trigonal InGaAlP₃ (#156)
functional: PBEsol
remark: doubtful
static permittivity: 12

tetragonal GeSc₂Se₂Te₂ (#119)
functional: LAK
calculated band gap: 0.3 eV

rhombohedral Zn₂SnGeO₆ (#146), +0.8% (101̄0) biaxial strain
functional: rigid-ion Morse (force field)
energy relative to the unstrained cell: 1.592 meV/atom
mean in-plane stress, positive in tension: 3.097 GPa

tetragonal NiAl₂ (#139), applied [001]–[100] shear of +4.5%
functional: PBEsol
lowest optical phonon at the zone centre (negative if imaginary): 181.2 cm⁻¹